Calculated properties

Task: estimate the HSE result for Si-site C complexed with F in the vicinity of the interface between SiO₂ and basal-plane 4H-SiC (distance from interface 1 3.2 Å, within 4H-SiC, (0001) Si-face in contact with SiO₂) (remark: one site in one model; shallow levels aren't counted; includes a wider rearrangement of the stack; its depth differs with its charge).
Answer: equilibrium defect charge at E_F − E_V = 0, referenced to the 4H-SiC valence band 3 e and most stable charge state when E_F lies at the CBM of 4H-SiC -1 e